Calculated properties

According to r²SCAN+rVV10, pentakis(dimethylamido)tantalum adsorbed on a full inhibitor layer of acetic acid (bound by AcOH + OH* → C2H3O2* + H2O; 3.4 per nm²) on amorphous SiO2 with 4.1 OH per nm² (1.45 nm² cell) (remark: one patch of a glass that a learned potential made; the slab has a lower form) has a minimum interatomic distance between Ta of the adsorbed molecule and O of the inhibitor layer of 2.48 Å, a vertical distance of the precursor's Ta above the undisturbed layer's highest heavy atom of 1.0 Å and an adsorbate net charge from Bader analysis of 0.01 e.